Calculated properties

According to r²SCAN+rVV10, a Hf atom (bonded to 4 I, and to 3 Ru of the surface) of intact adsorbed HfI4 on pristine ruthenium (0001) substrate (at a coverage of 0.99/nm²) (remark: partly dissociated, with a bond stretched by over 18%) has a shortest bond length Hf-I of 3.06 Å, a longest bond length Hf-I of 3.17 Å, a shortest bond length Hf-Ru (to the surface) of 2.43 Å, a longest bond length Hf-Ru (to the surface) of 2.76 Å and a height above the adsorbate-free surface's top heavy atom of 2.0 Å.